Within r2SCAN+rVV10, the band of the bend of OH bonded to Si (mixed with the motion of the slab's own bonds; Si-O stretch of OH bonded to Si; the lower in wavenumber of 2 such; 2 modes per cell) at the reacting site before the step O-HfCl3* + MeNH2 → O-HfCl2(NHMe)* + HCl (earlier: HfCl4 binds at O-H and loses Cl as HCl) on hydroxylated α-cristobalite SiO2(101) (single silanols, 4.9 OH/nm²) (1.6 nm² supercell) (remark: not checked against measurements; less sure, as it couples to atoms that were held) is found to have an IR intensity per cell with the field normal to the surface of 110 km/mol.